Simulation summary

wurtzite GaN with 25% Gd on the cation sublattice, zero stress, one Ga36Gd12N48 special quasirandom structure (SQS); DFT (LDA) (remark: not checked against measurements); longitudinal sound speed along c at open circuit: 6.25 km/s
the aqueous cleavage of the Si-N bond of Si(NH2)3-NHSi(CH3)3 (a cluster model of SiCN) by OH⁻, 3 further explicit waters, etchant at 1 mol/L, associative path; r2SCAN-D4/SMD//B3LYP-D4 (remark: this method missed its lab check; in ωB97M-V/SMD it lies below a neighboring minimum, so is no barrier from that side); Gibbs energy of the third transition state relative to the separated reactants (Si-N breaks, 25 °C): 45.4 kJ/mol
one Br atom on free-standing monolayer h-BN with a four-atom hole (one N and its three neighbours) whose 6 rim atoms are replaced by O, at a site away from the opening; r2SCAN+rVV10; distance from the sheet's mid-plane: 2.73 Å; lateral distance from the defect's centre: 4.96 Å; shortest distance from the guest Br to the sheet's N: 2.70 Å
clean Si(001)-2×1, band of the bend of GeH bonded to Ge and two Si (2 modes per cell) at the reacting site after the step SiH2Cl2(g) → SiHCl2* + H* (at the two atoms of one dimer (bare Ge and bare Ge)), 2.4 nm² cell; r2SCAN+rVV10 (remark: the product may have lower forms); harmonic wavenumber of the band's lowest mode: 551 cm-1; harmonic wavenumber of the band's highest mode: 570 cm-1
wurtzite GaN (P63mc), Pt on Ga's site, neutral, 3 unpaired electrons; DFT (PBEsol); distance from Pt to N (the 4 nearest N): 2.09 Å; stretching force constant between Pt and N (the 4 nearest N): 6.5 eV/Å²
ZrAl (Cmcm), interstitial Al; r2SCAN + dilute-defect thermodynamics (remark: not checked against measurements); effective formation energy at low temperature (stoichiometric crystal): 2.73 eV
ZnEt2 adsorbed on a free sheet of graphene, molecularly adsorbed at 0.77 per nm²; r2SCAN+rVV10 (remark: not checked against measurements); adsorption energy (negative if bound): -0.50 eV
gas-phase dissociative ionization e⁻ + GeMe2(NH2)2 → GeMe2(NH2) + NH2⁺ + 2 e⁻; ωB97M-V//ωB97X-D3(BJ) (remark: not checked against measurements); thermochemical threshold energy at 0 K: 14.83 eV
the D023 Al3Zr(114) / 2.6 O atoms per nm² / D023 Al3Zr(114) junction, listed from the bottom up, close-packed rows parallel, the two leads aligned; PBEsol + Landauer transport (remark: the same calculation in r2SCAN missed its lab check on sharp joins of pure metals; an idealized interface); specific resistance: 1.36 fΩ m²; mean electron reflection probability: 34.5 %; Landauer conductance per area: 0.2533 ×10¹⁵ S/m²
polar orthorhombic HfO2 whose cation sites are 6.25% La and 6.25% Y, with 3.12% of the O sites vacant to compensate, stress-free cell, one SQS of composition Hf28La2Y2O62, uniform +P to -P reversal, polar ↔ spacer layers; r2SCAN+rVV10 (remark: not checked against measurements); switching barrier: 70.3 meV per formula unit; energy of the reversed state relative to the start, with the dopants left in place: 54.5 meV per formula unit; spontaneous polarization (half the charge switched along c): 42.5 μC/cm²
hydroxylated (010)-oriented β-Ga2O3 surface with 5.8 × 10¹⁴ terminal and 5.8 × 10¹⁴ bridging OH per cm², band of the bend of OH bonded to two Ga (the 3rd highest in wavenumber of 6 such; 2 modes per cell), 1.4 nm² supercell; r2SCAN+rVV10 (remark: such values missed their lab check in r2SCAN+rVV10; noisy force constants); harmonic wavenumber (intensity-weighted mean): 1099 cm-1; harmonic wavenumber with D in place of H: 827 cm-1
amorphous H12Si108 (a-Si:H, 10 at.% H), reaction Si-Si + H2 → Si-H + H-Si of one molecule with one Si-Si bond, representative site, bond length 2.33 Å, first shell of attacked Si: 4 Si, first shell of leaving Si: 4 Si at 89°, 111°, 134° to the bond; r2SCAN on r2SCAN+rVV10 geometries (remark: not checked against measurements; a learned potential made the glass; some cells of the glass have a lower form); energy of the molecule beside the bond before it reacts (relative to the free gas and the empty glass): -0.03 eV
isolated system of one neutral magnesium atom and one neutral arsenic atom, spin-polarized (unrestricted), lowest state found; scalar-relativistic r2SCAN; net number of unpaired spins (1.1 Å apart): 1; net number of unpaired spins (1.2 Å apart): 1; net number of unpaired spins (1.3 Å apart): 1; net number of unpaired spins (1.4 Å apart): 1; net number of unpaired spins (1.5 Å apart): 1; net number of unpaired spins (1.6 Å apart): 1
C dangling bond (backed by three Si, a C adatom on the hollow site) near the interface of SiO2 on the polar faces of 4H-SiC (model 3), 0.4 Å into a-SiO2 from interface 1, SiO2/4H-SiC(0001) (Si face); hybrid DFT (HSE06) (remark: one site in one model; this method missed its lab check); vertical level above valence band of 4H-SiC (charge 0 to -1): 2.68 eV; relaxation energy after the vertical transition (charge 0 to -1): 0.54 eV; vertical level above valence band of 4H-SiC (charge -1 to 0): 1.55 eV; relaxation energy after the vertical transition (charge -1 to 0): 0.58 eV; mass-weighted displacement ΔQ between the charge states (0/-1): 1.1 amu^½ Å
the reaction TiI4* + SiH3* → TiI3* + SiH3I* on Si/Ti-terminated Ti5Si3(0001); harmonic transition-state theory on rev-vdW-DF2 (remark: this method missed its lab check on barriers; the program warned about an electronic state; an adsorbate has partly split); log10 of the backward rate constant in s⁻¹ (300 °C, per site at unit coverages): -4.1
Ru (P63/mmc), free-standing 0.7 nm thick (10-10) film, 6 atomic layers, both faces Ru-terminated and cut 0.78 Å above the next layer, with 8.7 O atoms/nm² adsorbed in an ordered layer on the top face, 300 K, current along [0001]; RPBE on rescaled r2SCAN geometries (remark: not checked against measurements; functionals differ widely on its moments); ballistic conductance per width (Fermi level shifted by -0.2 eV): 5.87 G₀/nm; ballistic conductance per width (Fermi level shifted by -0.1 eV): 6.06 G₀/nm; ballistic conductance per width (Fermi level shifted by +0.1 eV): 6.80 G₀/nm; ballistic conductance per width (Fermi level shifted by +0.2 eV): 6.61 G₀/nm
wurtzite AlN with 33.3% Sc on the cation sublattice, (0001)-oriented film at -1% biaxial strain, single Al32Sc16N48 special quasirandom structure; r2SCAN+rVV10; density: 3.416 g/cm³; effective polar phonon frequency (perpendicular to c): 623 cm-1; effective polar phonon frequency (along c): 516 cm-1
SiHN(CH3)2_ads → SiN(CH3)2_ads + H_ads on silicon-terminated NiSi2(111); optB88-vdW//rev-vdW-DF2 (remark: not checked against measurements); reaction energy (each species adsorbed separately): -0.16 eV
single iron atom on free-standing graphene with a V2(555-777) defect; r2SCAN+rVV10 (remark: not checked against measurements; assumes that the spin changes freely); barrier to pass through the sheet from where it lands: 2.29 eV
zincite (ZnO), Mg_Zn–Va_Zn center, charge 0, spin 1, about C1 symmetry, nucleus: O with 3 Zn at 2.01 Å, with the most spin; DD-PBE0 on HSE06 geometries; isotropic ¹⁷O hyperfine coupling a: -26.1 MHz; axial ¹⁷O hyperfine coupling b (A∥ = a + 2b): -61.3 MHz; quadrupole coupling eQVzz/h of ¹⁷O: -12.8 MHz; net spin on the atom (in its Voronoi cell): 0.833 electrons
gas-phase reaction PdI2 → PdI + I; ωB97M-V//PBE0-D3(BJ) (remark: not checked against measurements; unsure, as CCSD(T) disagrees); bond dissociation enthalpy at 298 K: 138.5 kJ/mol; Gibbs energy of reaction at 298 K and 1 bar: 104 kJ/mol; Gibbs energy of reaction at 500 K and 1 bar: 79 kJ/mol; Gibbs energy of reaction at 700 K and 1 bar: 55 kJ/mol
gaseous Te(iPr), name: isopropyltellurium; ωB97M-V//ωB97X-D3(BJ) (remark: a structure keeps a stray imaginary mode); Te 5p share of the orbital emptied by vertical ionization: 97 %; root-mean-square radius of the orbital emptied by vertical ionization: 1.6 Å
InCl3 adsorbed on the clean NiSi(010) surface, indexed in the Pnma setting with b shortest, molecularly adsorbed at 0.89 per nm²; r2SCAN+rVV10 (remark: partly dissociated, with a bond stretched by over 18%; the thin slab distorts; the surface is metastable, as it has a lower form; at best metastable, as a reacted form is lower in r2SCAN+rVV10); net Bader charge on the adsorbate: -1.27 e; work function change on adsorption: -0.10 eV
B-Nb2O5 (C2/c), Ru_i; hybrid DFT (HSE06) (remark: a lower state may be missing; this method missed its lab check on levels); zero phonon line (electron capture at charge +4): 2.25 eV; relaxation energy (electron capture at charge +4): 0.85 eV; mean phonon energy (electron capture at charge +4): 74 meV; lower bound on the Huang Rhys factor (electron capture at charge +4): 11.5; classical barrier to nonradiative capture (electron capture at charge +4): 0.59 eV; emission peak if radiative (electron capture at charge +4): 1.41 eV